Computed values

cubic perovskite RbCaH₃, +2.4% biaxial strain in the (001) plane | AK13 | calculated VBM–CBM gap 6.01 eV
Cd₃Hg₅S₇Se [P3m1] | DFT-HSE06 | calculated VBM–CBM gap 0.36 eV